compound & symmetry & theory & remark & bulk over shear modulus & longitudinal sound speed [km/s] & transverse sound speed [km/s] & mean sound speed [km/s] & Debye temperature [K] & minimum lattice thermal conductivity [W/(m K)] \\
\hline
Tb2Au2Sn & P4/mbm & DFT (r2SCAN) & metallic, and in good metals electrons carry most of the heat & 2.45 & 3.48 & 1.79 & 2.00 & 208 & 0.48 \\
MgPtIrO6 & P-31c & DFT (r2SCAN) & - & 2.02 & 5.09 & 2.78 & 3.10 & 414 & 1.2 \\
GeSiSe3 & C2/m & r2SCAN+rVV10 & - & 1.56 & 3.26 & 1.92 & 2.12 & 215 & 0.46 \\
V-W compound VW & Imma & DFT (r2SCAN) & metallic, and in good metals electrons carry most of the heat & 3.41 & 5.13 & 2.35 & 2.65 & 324 & 0.92 \\
Sc8P3NS4 & R-3m & DFT (r2SCAN) & metallic, and in good metals electrons carry most of the heat & 1.41 & 7.74 & 4.68 & 5.17 & 595 & 1.4 \\
Ag2GeSiTe4 & Fmm2 & r2SCAN+rVV10 & - & 2.80 & 3.22 & 1.58 & 1.78 & 171 & 0.37 \\
Y4PtTe2Se & P2/m & r2SCAN+rVV10 & metallic, and in good metals electrons carry most of the heat & 1.85 & 4.10 & 2.29 & 2.55 & 254 & 0.54 \\
YSc5P6 (yttrium scandium phosphide) & C2/m & DFT (r2SCAN) & metallic, and in good metals electrons carry most of the heat & 1.47 & 7.32 & 4.37 & 4.84 & 535 & 1.2 \\
Y2NiIrSi4 (yttrium nickel iridium silicide) & Amm2 & DFT (r2SCAN) & metallic, and in good metals electrons carry most of the heat & 2.39 & 5.63 & 2.92 & 3.27 & 378 & 0.96 \\
rhombohedral GdCr3(BO3)4 & - & r2SCAN+U & - & 2.60 & 7.90 & 3.98 & 4.46 & 622 & 1.9 \\
Zr-Rh compound Zr5Rh & C2/m & DFT (r2SCAN) & metallic, and in good metals electrons carry most of the heat & 2.41 & 4.67 & 2.41 & 2.70 & 291 & 0.69 \\
Sr2BiSbO6 & C2/m & DFT (r2SCAN) & - & 2.82 & 5.42 & 2.66 & 2.99 & 362 & 0.99 \\
CoAuO2 (cobalt gold oxide) & R-3m & r2SCAN+U & - & 2.77 & 5.38 & 2.66 & 2.98 & 399 & 1.2 \\
Sr-Zn-In-Al compound Sr2Zn3InAl4 & P-4m2 & DFT (r2SCAN) & metallic, and in good metals electrons carry most of the heat & 1.46 & 4.92 & 2.94 & 3.26 & 348 & 0.78 \\
GdGaGe2O7 & P21/c & DFT (r2SCAN) & - & 2.32 & 6.09 & 3.19 & 3.56 & 462 & 1.3 \\
FeV(PO4)2 & P21/m & r2SCAN+U & - & 1.19 & 6.20 & 3.91 & 4.30 & 565 & 1.5 \\
Bi2MnSe4 (bismuth manganese selenide) & C2/m & r2SCAN+rVV10 & - & 2.17 & 2.92 & 1.56 & 1.74 & 174 & 0.38 \\
CsThS2F & P21/m & r2SCAN+rVV10 & - & 2.86 & 2.93 & 1.43 & 1.61 & 152 & 0.33 \\
Mn-Pt-Sn compound MnPt12Sn3 & P4/mmm & DFT (r2SCAN) & metallic, and in good metals electrons carry most of the heat & 3.12 & 4.21 & 1.99 & 2.24 & 265 & 0.72 \\
CuSb2 (copper antimonide) & Pnnm & DFT (r2SCAN) & metallic, and in good metals electrons carry most of the heat & 3.08 & 3.81 & 1.81 & 2.04 & 213 & 0.51 \\
Y2GeSe & I41/amd & r2SCAN+rVV10 & metallic, and in good metals electrons carry most of the heat & 1.45 & 5.11 & 3.06 & 3.39 & 347 & 0.74 \\
C24H20N2O10Pb2 & P-1 & r2SCAN+rVV10 & - & 2.49 & 3.21 & 1.64 & 1.84 & 255 & 0.78 \\
Sc2HfRh3Ge3 (scandium hafnium rhodium germanide) & Amm2 & DFT (r2SCAN) & metallic, and in good metals electrons carry most of the heat & 2.14 & 5.49 & 2.95 & 3.29 & 386 & 0.98 \\
La-Rh-Ir-Ga compound La2Rh3IrGa4 & P-4m2 & DFT (r2SCAN) & metallic, and in good metals electrons carry most of the heat & 3.58 & 4.37 & 1.97 & 2.22 & 249 & 0.65 \\
Ti-Pd-Pt compound TiPdPt2 & P4/mmm & DFT (r2SCAN) & metallic, and in good metals electrons carry most of the heat & 2.08 & 5.09 & 2.75 & 3.07 & 371 & 0.97 \\
Sc2HfS5 (scandium hafnium sulfide) & Cmcm & DFT (r2SCAN) & - & 2.21 & 5.31 & 2.82 & 3.15 & 327 & 0.74 \\
La-Ag-Au compound LaAgAu4 & F-43m & DFT (r2SCAN) & metallic, and in good metals electrons carry most of the heat & 5.53 & 3.20 & 1.22 & 1.38 & 151 & 0.42 \\
Cs2MgH4 (cesium magnesium hydride) & Pnma & DFT (r2SCAN) & - & 1.52 & 2.82 & 1.67 & 1.85 & 193 & 0.42 \\
LaCu2O4 (lanthanum copper oxide) & C2/c & DFT (r2SCAN) & - & 3.05 & 5.90 & 2.82 & 3.17 & 412 & 1.2 \\
Ni9CuSi2 & P4/mmm & DFT (r2SCAN) & metallic, and in good metals electrons carry most of the heat & 2.26 & 6.49 & 3.43 & 3.83 & 520 & 1.5 \\
C3H3AgN2O3S & P21/c & r2SCAN+rVV10 & - & 3.17 & 4.00 & 1.88 & 2.12 & 288 & 0.90 \\
K2Pd(CN)4 & P21/c & DFT (r2SCAN) & - & 3.25 & 3.12 & 1.46 & 1.64 & 179 & 0.45 \\